{"formula": "Mo", "case": "+1.6% (111) biaxial strain, out-of-plane dimension fixed", "xc": "DFT-PBEsol", "bulk resistivity × MFP, basal plane [10⁻¹⁶ Ω m²]": 6.126, "bulk resistivity × MFP, c direction [10⁻¹⁶ Ω m²]": 6.159, "strain energy [meV atom⁻¹]": 15.17, "average in-plane normal stress (+ tensile, − compressive) [GPa]": 9.418}
{"formula": "tetragonal Ag1 Au1 Sc2", "sg": "#123", "xc": "DFT-r2SCAN", "bulk resistivity × MFP, basal plane [10⁻¹⁶ Ω m²]": 10.13, "bulk resistivity × MFP, c direction [10⁻¹⁶ Ω m²]": 10.05}
{"formula": "hexagonal Al1 Ga1 Y1", "sg": "#187", "case": "at the lattice parameters of YAlSi", "xc": "DFT-r2SCAN", "bulk resistivity × MFP, basal plane [10⁻¹⁶ Ω m²]": 13.98}
{"formula": "rhombohedral As1 Lu2 Te1", "sg": "#160", "xc": "DFT-r2SCAN", "bulk resistivity × MFP, basal plane [10⁻¹⁶ Ω m²]": 17.37, "bulk resistivity × MFP, c direction [10⁻¹⁶ Ω m²]": 77.07}
{"formula": "tetragonal B1 La1 Pt3", "sg": "#99", "xc": "DFT-PBEsol", "bulk resistivity × MFP, basal plane [10⁻¹⁶ Ω m²]": 32.53, "bulk resistivity × MFP, c direction [10⁻¹⁶ Ω m²]": 30.93, "ν_VRH": 0.338, "longitudinal sound velocity vl (polycrystalline) [km/s]": 4.303, "S-wave velocity of the polycrystalline material [km/s]": 2.127, "Debye temperature from elastic constants [K]": 280.1}
{"formula": "CdSb2", "sg": "P-3m1", "xc": "DFT-r2SCAN", "bulk resistivity × MFP, basal plane [10⁻¹⁶ Ω m²]": 13.53, "bulk resistivity × MFP, c direction [10⁻¹⁶ Ω m²]": 13.92}
{"formula": "tetragonal Au1 Sb1 Sr2", "sg": "#123", "xc": "DFT-PBEsol", "bulk resistivity × MFP, basal plane [10⁻¹⁶ Ω m²]": 60.21, "bulk resistivity × MFP, c direction [10⁻¹⁶ Ω m²]": 13.05, "ν_VRH": 0.273, "longitudinal sound velocity vl (polycrystalline) [km/s]": 3.218, "S-wave velocity of the polycrystalline material [km/s]": 1.800, "Debye temperature from elastic constants [K]": 193.6}
{"formula": "rhombohedral Ge1 In1 Te2", "sg": "#166", "case": "(0001)-plane biaxial strain: -1.5%", "xc": "DFT-PBEsol", "bulk resistivity × MFP, basal plane [10⁻¹⁶ Ω m²]": 15.60, "bulk resistivity × MFP, c direction [10⁻¹⁶ Ω m²]": 15.79, "average in-plane normal stress (+ tensile, − compressive) [GPa]": -0.952}